| formula | symmetry | system | functional | remark | result |
|---|---|---|---|---|---|
| tetragonal ZnPbS₂ | No. 115 | - | GLLB-SC | - | orientationally averaged effective hole mass (harmonic average) 0.639 m₀ |
| tetragonal Al₂GaN₃ | No. 139 | - | PBEsol | - | orientationally averaged effective hole mass (harmonic average) 0.731 m₀ |
| monoclinic In₂Na₂SeS₃ | No. 8 | - | PBEsol | - | orientationally averaged effective hole mass (harmonic average) 0.751 m₀; isotropic shear modulus μ (Hill approximation) 29.11 GPa; Hill Young's modulus E_H 72.76 GPa; ω_max(Γ) of the simulation cell 270.9 cm^-1; mixing energy relative to NaInS₂ and NaInSe₂ in the R-3m structure 6.510 meV per atom; Hill-averaged Poisson ratio 0.250 |
| cubic BN (boron nitride) | No. 216 | +2.4% uniaxial strain along [110], other dimensions held | TPSS | - | orientationally averaged effective hole mass (harmonic average) 0.573 m₀; strain energy per atom 9.069 meV per atom; uniaxial tensile stress (negative in compression) 20.41 GPa |
| cubic boron arsenide | No. 216 | +1.5% biaxial strain in the (001) plane | GFN1-xTB (tight binding) | - | orientationally averaged effective hole mass (harmonic average) 0.196 m₀; strain energy per atom 5.723 meV per atom; average in-plane normal stress (+ tensile, − compressive) 4.571 GPa |
| T2-Al₂MgC₂ | No. 164 | - | WC | - | orientationally averaged effective hole mass (harmonic average) 0.622 m₀ |
| B1 cesium bromide | - | - | PBEsol | doubtful | orientationally averaged effective hole mass (harmonic average) 1.393 m₀ |
| tetragonal BPSe₄ | No. 82 | - | r2SCAN | - | orientationally averaged effective hole mass (harmonic average) 0.407 m₀ |